formula, theory, remark, ideal work of separation [J/m^2]
I4/mcm Ta2Ni(110) on P41212 TeO2(101), r²SCAN+rVV10, this method failed a lab check: work of separation, 4.90
orthorhombic InPO4(010) with a trigonal PtSe2(0001) overlayer, r²SCAN+rVV10, this method failed a lab check: work of separation, 0.30